Computed values

SrSbS2I(010) surface [#11], 15.7-Å-thick slab by HSE06 hybrid DFT => ionization energy 5.7 eV
lanthanum yttriate (LaYO3) [#148], (10-11)-oriented surface, 9.8-Å-thick slab by HSE06 hybrid DFT => ionization energy 4.9 eV
CdSbO2Cl(010) surface [#11], 6.0-Å-thick slab by DFT (PBEsol) => ionization energy 6.0 eV
InRhO3 [Pnma], (100) surface, 8.1 Å film by DFT (PBEsol) => ionization energy 5.2 eV